At the r²SCAN level, OsSi$_{2}$ (P4/mmm) shows a theoretical density of 9.35 g/cm3, a cohesive energy (E$_{coh}$) of 6.00 eV atom⁻¹ and a DOS(E$_{F}$) of 0.184 per eV per atom. When OsSi2 (orthorhombic, Cmce) is measured, the density is 9.66 g/cm³.

According to r²SCAN, YZn$_{3}$ (Pnma) has a net magnetization of 0.0 Bohr magnetons per atom.

At the r²SCAN level, Cs$_{2}$HfWB$_{2}$O$_{9}$ (P2$_{1}$2$_{1}$2$_{1}$) shows a net magnetization of 0.0 Bohr magnetons per atom.

At the r2SCAN+rVV10 level, SnAsP (Pbam) shows a theoretical density of 4.93 g/cm3, a formation energy with respect to competing phases of 51 meV/atom and a cohesive energy (E$_{coh}$) of 3.37 eV atom⁻¹.

At the r²SCAN level, YMgO$_{2}$F (R3m) (temperature: 300) shows a r2SCAN-BTE phonon thermal conductivity at 300 K, maximised over all directions of 15.99 W/m-K, a κ$_{L}$ (avg., isotopically pure, 300 K, r2SCAN-BTE) of 15.27 W/m-K, a τ$_{4ph}$⁻¹/τ$_{tot}$⁻¹ for heat-carrying modes (r2SCAN-BTE, T = 300 K) of 5.0 %, a Λ$_{50}$ at 300 K (phonon BTE, r2SCAN) of 47.2 nm, a lattice thermal conductivity κ$_{a}$ at 300 K from r2SCAN BTE calculations of 15.99 W/m-K and a component of the lattice thermal conductivity tensor along b at 300 K (DFT-r2SCAN, BTE) of 15.99 W/m-K.

According to r²SCAN, RbZn$_{2}$Sb$_{2}$ (C2/m) (no spin) has a mean atomic volume of 30 A^3/atom.

According to G0W0 with spin-orbit coupling, ZnSiAs$_{2}$ (I2$_{1}$2$_{1}$2$_{1}$) has a computed VBM–CBM gap of 1.7 eV. When ZnSiAs2 (chalcopyrite, I-42d) is measured, the band gap is 1.7 eV (298 K).

According to r²SCAN, YSb$_{3}$Te$_{7}$Se$_{2}$ (C222$_{1}$) has a mean atomic volume of 35 A^3/atom.

At the r²SCAN level, Mg$_{2}$MoB$_{6}$ (P6/mmm) shows a theoretical density of 4.28 g/cm3, a cohesive energy (E$_{coh}$) of 5.45 eV atom⁻¹ and a DOS(E$_{F}$) of 0.134 per eV per atom.

According to HSE06+D3, alpha-TeO$_{2}$ has a computed VBM–CBM gap of 4.2 eV. Experimentally, TeO2 (P41212) has an optical gap of 3.75 eV (α).

According to HSE06, InS$_{9}$ (R-3) has an E$_{f}$ of 0.0 eV atom⁻¹.

According to r2SCAN's bands fitted to HSE06's (with spin-orbit coupling), KGa$_{5}$Te$_{8}$ (P2) (temperature: 600, bands: hse06, doping: 19) has a band gap (+) or band overlap (−) of the band structure used, in HSE06 with SOC of 1.02 eV.

At the r²SCAN level, a MnNi$_{2}$Ge$_{3}$(031) slab (Pnma) shows a work function φ of 4.7 eV.

At the HSE06 level, Gd$_{3}$NiSb$_{3}$ (Imm2) shows a computed VBM–CBM gap of 0.0 eV.

According to Boltzmann equation in r2SCAN+U, double perovskite barium manganese tungstate (remark: without scattering by spins) has a κ$_{lat}$ anisotropy ratio (max/min) at 300 K from BTE calculations using r2SCAN with a Hubbard U correction of 1.00, a r2SCAN+U phonon thermal conductivity at 300 K in the direction of poorest heat conduction of 4.30 W/m-K and an average lattice thermal conductivity at 300 K from the Boltzmann transport equation with r2SCAN+U of 4.31 W/m-K.

According to HSE06, ZnTaNbO6 (P21212) has an E$_{f}$ of -2.6 eV atom⁻¹.